SnSiO3 [Pm-3m] / PBEsol / orientationally averaged effective hole mass (harmonic average) 0.362 mₑ / Voigt–Reuss–Hill shear modulus 130.1 GPa / E_Hill 326.5 GPa / C11 313.8 GPa / C12 175.5 GPa
AlB3N4 [P3m1], (11-20)-plane biaxial strain: +2%, cell clamped out of plane / r2SCAN+D4 / orientationally averaged effective hole mass (harmonic average) 0.901 mₑ